| Compound | Space group | Functional | Lowest optical phonon at the zone centre (negative if imaginary) [cm⁻¹] |
|---|---|---|---|
| RuPtAl₂ | P4/mmm | MACE-MPA-0 (machine-learned potential) | 123.5 |